Calculated properties

CsCa2BiO5 (Immm, orthorhombic) | LDA | electron effective mass 0.49 electron masses
Tl2PbBr4 (C2/m, monoclinic), under uniaxial strain of -3.6% in the [100] direction | GLLB-SC | electron effective mass 0.35 electron masses
Ba3Sc2Cu2O5S2 (I4/mmm), -1% biaxial strain in the (110) plane | r²SCAN | electron effective mass 0.46 electron masses
InBiTa2O8 (I-4, tetragonal) | GGA-PBEsol | electron effective mass 0.88 electron masses
BSe (R-3m, rhombohedral), pressure: 3 GPa | LDA | electron effective mass 0.32 electron masses
wolframite NiWO4, under uniaxial strain of +4.5% in the [010] direction | r²SCAN | electron effective mass 1.13 electron masses
YHCl2 (P6_3/mmc, hexagonal), under uniaxial strain of -0.5% in the [1-100] direction | HSE06+D3(BJ) (remark: doubtful: the result may have an error that comes from the set-up or the analysis) | electron effective mass 0.94 electron masses
Ge3SiC4 (P-6m2, hexagonal), under uniaxial strain of -2% in the [11-20] direction | GFN1-xTB (tight binding) (remark: doubtful: it relaxed to a cell whose proportions differ from the given one's by over 8%) | electron effective mass 0.59 electron masses
cubic perovskite NaNbO3, pressure: 8 GPa | v2-sregTM (remark: doubtful) | electron effective mass 0.40 electron masses
Pb3HgSSe3 (Cm, monoclinic) | LDA | electron effective mass 0.27 electron masses
brannerite-type ZnV2O6 (C2/m) | vdW-DF-cx (remark: doubtful) | electron effective mass 1.64 electron masses
LuGa3C3 (Cc, monoclinic) | GGA-PBEsol | electron effective mass 0.53 electron masses
BN (Fmm2, orthorhombic), shear strain of +1.5% between the [100] and [010] directions | GFN1-xTB (tight binding) | electron effective mass 0.95 electron masses
COSe (R3m, rhombohedral), pressure: 2 GPa | TASK (remark: doubtful) | electron effective mass 1.67 electron masses
MgHfTiO5 (Cmc2_1, orthorhombic), +2.4% biaxial (001) strain at constant perpendicular cell length | r²SCAN (remark: doubtful) | electron effective mass 3.15 electron masses
Cs3Cu2Cl3IBr (I-4m2) | r²SCAN | electron effective mass 0.45 electron masses